First-principles data

[r2SCAN] AcRhTe (P2_13, #198): ρ_calc = 9.20 g/cm^3, cohesive energy E_c = 4.75 eV/atom, DOS at E_F = 0.116 per eV per atom
[r2SCAN] GeN2U2 (I4/mmm, #139): ρ_calc = 10.97 g/cm^3, energy above the convex hull of competing phases = 2 meV/atom, cohesive energy E_c = 6.16 eV/atom, DOS at E_F = 0.70 per eV per atom